DFT results

Compound, System, Method, Surface energy γ [J m⁻²]
NiAs-type CrSb, "(10-10) face, 6.7 Å film", DFT (LDA), 1.41